DFT results

When a Zr–N defect pair (Zr_Hf–N_O) in m-HfO2 (charge 0, spin 1/2, on the O site with 3 Hf at a mean 2.08 Å, about C1 symmetry, nucleus: Hf with 6 O at 2.04 to 2.23 Å and 1 N at 2.10 Å, 2.1 Å from the atom with the most spin) is calculated with PBEsol on HSE06 geometries (remark: this charge is never the stable one), the Voronoi spin population of the atom is -0.001 electrons.
We ran r²SCAN on HSE06 geometries on vanadium incorporated on the Si sublattice complexed with Si on the C site in 4H-SiC (4H polytype, charge -1, spin 1, on the quasi-cubic site of C and the quasi-cubic site of Si, about C3v symmetry, nucleus: V with 4 C at 2.00 to 2.42 Å and 4 Si at 2.28 to 2.65 Å, part of the defect and with the most spin) and found that its Voronoi spin population of the atom is 1.609 electrons.
We ran HSE06 on a Li–Au defect pair (Li_i–Au_Si) in diamond cubic Si (charge 0, spin 1, about C3v symmetry, nucleus: Si with 4 Si at 2.35 to 2.36 Å, 3.84 Å from the atom with the most spin, mean of 6 alike) (remark: the ground state is unsure) and found that its Voronoi spin population of the atom is 0.036 electrons, its PAW-sphere s spin population of the atom is 0.001 electrons, its local p-channel spin population (PAW-sphere projection) is 0.009 electrons and its integrated d spin density inside the atomic PAW sphere is 0.004 electrons.